## Hf3SiC2 [P63/mmc]
DFT-r2SCAN results
mean atoms-in-molecules (AIM) charge on Hf: 1.84 e
mean atoms-in-molecules (AIM) charge on Si: -1.22 e
mean atoms-in-molecules (AIM) charge on C: -2.15 e